Simulation summary

Within binary-encounter-Bethe (BEB) theory on G0W0 levels//ωB97X-D3(BJ), gaseous Si(NMe2)3(OEt) (name: tris(dimethylamino)(ethoxy)silane) (remark: not checked against measurements) is found to have an electron-impact TICS at 10 eV of 0.749 Å², an electron-impact TICS at 12 eV of 1.91 Å², an electron-impact TICS at 15 eV of 5.11 Å², an electron-impact TICS at 20 eV of 13.1 Å², an electron-impact TICS at 30 eV of 24.9 Å² and an electron-impact TICS at 50 eV of 34.7 Å². Within DD-r²SCAN, Sr on Hf's site next to Y on Hf's site in HfO2 [Pca21] (in its lowest form at each charge) (remark: the pair may not be bound; its two charges lie on unlike sites or axes; not checked against measurements) is found to have a (−1/−3) charge transition level above the VBM of 1.77 eV, a rate of change with pressure of ET − EV for the (-1/-3) level of 11 meV/GPa and a pressure derivative of the (-1/-3) level depth below the conduction-band minimum of 0 meV/GPa. the reaction of [CuI(H2O)4]⁺ with I⁻ in water to give dissolved [CuI2(H2O)3] and H2O was studied in r²SCAN-D4/SMD//B3LYP-D4 with no outer waters (remark: the same calculation in ωB97M-V/SMD missed its lab check; the method's mean absolute error on like measurements is 10.1 log units), where its binding constant expressed as log10 K at 25 °C equals 6.8. The band of the symmetric N-H stretch of weakly hydrogen-bonded NH2 bonded to Si (mixed with the symmetric N-H stretch of weakly hydrogen-bonded NH2 bonded to Hf and Si; one mode per cell) at the reacting site after the step N-H* + HfCl4 → N-HfCl3* + HCl on amorphous Si3N4 with 4.3 NH2 and 4.3 NH per nm² (1.2 nm² cell) was studied in rev-vdW-DF2 (remark: one small patch, and a learned potential made the glass; the product may have lower forms), where its mean internuclear distance r of the bonds taking part in the stretch equals 1.025 Å. An In atom (bonded to 1 H at 1.80 Å and 4 O at 2.11 to 2.17 Å; bonded to the added H; 1.8 Å into the amorphous InGaZn4O7 from the interface) at an O vacancy with added 2 H (charge +2; 1.4 Å into the amorphous InGaZn4O7 from the interface) in a stack of amorphous HfO2 on amorphous InGaZn4O7 was studied in HSE06 ΔSCF (remark: atoms' shifts narrowly missed their lab check; one small model of the interface; includes a wider rearrangement of the stack; atoms move off their sites), where its In 3d CLS vs. mean BE inside defect-free a-InGaZn4O7 equals -0.24 eV. a •Ge≡Si3 dangling-bond center close to the SiO2/relaxed Si0.75Ge0.25(001) interface (0.5 Å into the Si0.75Ge0.25 from interface 2, total charge 0, reaction: Ge• + H2 → Ge-H + H) was studied in LC-ωPBE (remark: one path at one site in one model; the same calculation in HSE06 missed its lab check), where its asymptotic reaction energy (separated reactants to separated products) equals 1.11 eV. Within ωB97M-V/SMD//B3LYP-D4, the aqueous cleavage of the Ge-Si bond of Ge(OH)2-Si on an edge of a ten-atom cage cut from silicon and capped with H, as on a (100) face, with Si elsewhere (a cluster model of SiGe) by HF2⁻ (3 further explicit waters, etchant at 1 mol/L, associative path) (remark: this method missed its lab check) is found to have an Eel(reactant complex) − Eel(separated reactants) of -52.5 kJ mol⁻¹, an electronic energy of the first transition state (Ge-F bond formation) relative to the separated reactants of -26.8 kJ mol⁻¹, a ΔE_elec of the first intermediate (adduct) vs. separated reactants of -40.7 kJ mol⁻¹, a TS2 electronic energy (Ge-Si bond breaks, vs. free reactants) of 34.4 kJ mol⁻¹, an Eel(INT2, bond cleaved, new group on the center) − Eel(separated reactants) of 29.9 kJ mol⁻¹ and an electronic energy of TS3 (3 H transfers) relative to the separated reactants of 73.5 kJ mol⁻¹. Within r²SCAN, an ordered alloy with Ga on 1 of 16 Cu sites in Cu [Fm-3m] (neutral Cu15Ga cell of symmetry Im-3m, in tension along [110], other stresses relaxed) is found to have a lateral strain normal to both the tensile axis and [001] at 8.1% elongation of 2.1 %, a lateral strain normal to both the tensile axis and [001] at 8.8% elongation of 2.3 % and a lateral strain normal to both the tensile axis and [001] at 10% elongation of 3.0 %. Within r²SCAN+rVV10, a single Ni adatom on Si(100)-(2×1), with one OH and one H on each dimer, and every OH on the same side of the row (remark: this method missed its lab check on barriers; the search for paths was incomplete; it lies within the top layers, so is no ordinary adatom; the saddle lies beneath the surface) is found to have a hopping barrier along the easiest diffusion direction of 0.777 eV. Within r²SCAN+rVV10, O adsorbed on clean cubic TaN(100), coverage 7.8 nm⁻² (0.77 nm² cell) (remark: a rebuilt layer, which a real surface needn't reach; r2SCAN+rVV10's magnetism here may be an artefact; the starting surface has a lower form) is found to have a ⟨q_Bader⟩ before modification, surface Ta sites taking up 1 added O of 1.90 e, a final-state mean Bader charge of surface tantalum bonded to 1 added O of 2.27 e, a pre-modification average Ta–N back-bond distance (bonds that remain unbroken) at surface Ta sites that bind 1 added O of 2.189 Å and a ⟨d(Ta–N)⟩ of the intact back bonds after modification for surface Ta bonded to 1 of the added O atoms of 2.198 Å. Within transition-state theory with Eckart tunneling on PBE0-D3(BJ)//ωB97X-D3(BJ), the gas-phase abstraction Ir(cod)Cp + OH → Ir(cyclo[CH2CH2CHCHCH2CHCHCH])Cp + H2O (cod: 1,5-cyclooctadiene) (remark: not checked against measurements; overstated, as the saddle lies below the reactants) is found to have a log₁₀[k∞(100 °C)/(cm³ molec⁻¹ s⁻¹)] of -9.6, a log₁₀[k∞(200 °C)/(cm³ molec⁻¹ s⁻¹)] of -10.2, a log₁₀[k∞(300 °C)/(cm³ molec⁻¹ s⁻¹)] of -10.7 and a log₁₀[k∞(400 °C)/(cm³ molec⁻¹ s⁻¹)] of -11.0. Within r²SCAN, the Sn–Li complex (Sn_Ga–Li_Ga) in beta-gallium(III) oxide (charge -1, on the Ga site with 6 O at 1.94 to 2.07 Å) (remark: such values missed their lab check) is found to have an initial-state ΔBE(O 1s) vs. defect-free crystal (single atom at r = 1.3 Å from defect center) of -0.78 eV, an initial-state ΔBE(O 1s) vs. defect-free crystal (single atom at r = 1.6 Å from defect center) of -0.62 eV, an initial-state ΔBE(O 1s) vs. defect-free crystal (single atom at r = 2.4 Å from defect center) of -1.27 eV, an initial-state O 1s core-level binding-energy shift relative to the perfect crystal (single atom 2.6 Å from the defect center, lower value of the 2 inequivalent sites at that distance) of -1.10 eV, an O 1s BE(defective) − BE(pristine), initial state only, single atom, higher-valued of 2 kinds of site at 2.6 Å from the defect centre of 0.07 eV and an initial-state ΔBE(O 1s) vs. defect-free crystal (single atom at r = 2.7 Å from defect center) of -0.11 eV. Within r²SCAN+rVV10, the reaction P (adatom) + Sb (top layer) → P (top layer) + Sb (adatom) (incorporation of an adatom) on clean GaSb(110) (1.58 nm² cell) is found to have a mean bond length ⟨d(P–host)⟩ in the adatom configuration of 2.42 Å. Within optB86b-vdW on r²SCAN geometries, vacancy-assisted Zn migration in titanium disilicide [Cmcm, no. 63] (on Si's site, paired with a vacancy of Si, axes a < c < b) (remark: not checked against measurements) is found to have an impurity–vacancy binding energy (positive if attractive) of -0.12 eV. a free-standing Hf0.5Zr0.5O2 slab (parent phase: polar orthorhombic Pca21, orientation: (101), cation layers: 8) (polar axis c, Hf and Zr in alternate planes, with 1 NH3 taken up on each face per 37 Å² cell) was studied in r²SCAN on r²SCAN+rVV10 geometries (remark: not checked against measurements), where its bulk energy of the parent phase with respect to monoclinic P21/c bulk equals 54.6 meV per cation. The vacancy–S complex (V_Ga–S_P) in zinc-blende gallium phosphide (charge -1, spin 1/2, about Cs symmetry, nucleus: P with 3 Ga at 2.33 to 2.37 Å, with the most spin, mean of 2 alike) was studied in DD-PBE0 on HSE06 geometries, where its net unpaired spin inside the atomic Voronoi polyhedron equals 0.308 electrons.